Mg-In-Sn compound Mg3In2Sn [P4/mmm]
functional: r2SCAN meta-GGA
absorption cross section per unit volume of a small sphere in water from 400 to 700 nm: 6.3 μm²/μm³
absorption cross section per unit volume of a small sphere in water from 700 to 1350 nm: 2.8 μm²/μm³

scandium nickel phosphide (ScNiP) [Pnma]
functional: r2SCAN meta-GGA
absorption cross section per unit volume of a small sphere in water from 400 to 700 nm: 13 μm²/μm³
absorption cross section per unit volume of a small sphere in water from 700 to 1350 nm: 3.4 μm²/μm³